DFT results

vacuum-separated Hf0.5Zr0.5O2 (011) slab containing 8 cation planes and constructed from the non-centrosymmetric orthorhombic structure (space group Pca2_1), polar c axis, alternating Hf/Zr planes, 1 × (O → NH) per 37 Å² surface cell on each side
functional: HSE06 on r²SCAN+rVV10 geometries
remark: not checked against measurements; includes the effect of the field from its faces' net charge; the bare film is only metastable; it may have no barrier to the lower form; only metastable
energy change from the bare film (per O replaced by NH, taking up NH3 and giving off H2O, negative if favorable): 1.019 eV

layered hexagonal (held flat) GaN with Mg on 8.33% of the cation sites and Zr on 8.33% of the cation sites, clamped to the wurtzite phase's (0001) plane at +2% biaxial strain, one quasi-random Ga40Mg4Zr4N48 cell
functional: r²SCAN+rVV10
effective coordination number of Ga: 3.3
mean bond length of Ga: 1.904 Å
effective coordination number of Mg: 3.9
mean bond length of Mg: 2.043 Å
effective coordination number of Zr: 4.1
mean bond length of Zr: 2.062 Å

bare CoSi2(111), ending in a Si-Co-Si trilayer, ordered monolayer of the carboxylic acid C9H18O2 (R-COOH → RCOO* + ½ H2, R = octyl), packing density 3.28 molecules/nm², 2 per supercell
functional: optB88-vdW on rev-vdW-DF2 geometries
remark: not checked against measurements; noisy by about 0.05 eV
work function of the uncoated surface: 5.32 eV

amorphous SiO2 surface model (OH coverage = 4.1 nm⁻²), band of the symmetric C-H stretch of CH3 bonded to O (3 modes per cell) at the reacting site before the step O-H* + O-Hf(OMe)3* → (O)2Hf(OMe)2* + MeOH (earlier: Hf(OMe)4 monomer binds at O-H and loses OMe as MeOH), supercell cross-section 1.5 nm²
functional: r²SCAN+rVV10
remark: not checked against measurements; one small patch, and a learned potential made the glass
infrared intensity (per cell, field normal to the surface): 120 km/mol

Ir(CH2CHCH2)(CO)3(ads) → Ir(CH2CHCH)(CO)3(ads) + H(ads) on Ir(111) at an O precoverage of 7.4 nm⁻², cell cross-section 1.61 nm^2
functional: r²SCAN+rVV10//rev-vdW-DF2
remark: the same calculation in rev-vdW-DF2 missed its lab check on clean surfaces' barriers; the barrier may be far too high, as the path may not begin at the reactant's lowest pose; the clean surface was searched harder than the layer
energy of the transition state less that on the clean surface, both relative to the gas: 1.95 eV

F-substituted 2H-WSe2 (P63/mmc, 2.08% of Se replaced, N_F = 6.7×10²⁰ cm⁻³), bulk vdW solid, neutral dopant array, undoped-host lattice parameters from r2SCAN+rVV10, site point group m, SOC off
functional: r²SCAN on r²SCAN+rVV10 geometries
remark: not checked against measurements; another form is close in energy, and other methods may prefer it
shift on doping of the lowest level into which the conduction band edge splits (majority spin): -0.001 eV
spectral weight of the lowest level into which the conduction band edge splits (majority spin): 83 %
shift on doping of the second-lowest level into which the conduction band edge splits (majority spin): 0.194 eV
spectral weight of the second-lowest level into which the conduction band edge splits (majority spin): 8 %

wurtzite ZnO with Ga on 12.5% of the cation sites and compensating vacancies on 6.25% of the cation sites, stress-free, one quasi-random Zn39Ga6O48 cell, uniform polarization reversal through the layered hexagonal structure
functional: GGA-PBEsol
spontaneous polarization (half the charge switched along c): 80.6 μC/cm²

zinc blende ZnSe, Pt_Zn
functional: r²SCAN with HSE06 band edges
remark: spin-orbit coupling matters here, and is left out; less sure for a partly filled d or f shell; the host's gap may be too narrow
transition level above valence band (+1/0): 0.66 eV
transition level below conduction band (+1/0): 1.76 eV
transition level above valence band (0/-1): 1.70 eV
transition level below conduction band (0/-1): 0.72 eV